Calculated properties

- CHC adsorbed on Ru(0001): rev-vdW-DF2 shortest bond from adsorbate C to surface Ru 1.98 Å, C-C bond length within the adsorbate 1.40 Å, C-H bond length within the adsorbate 1.09 Å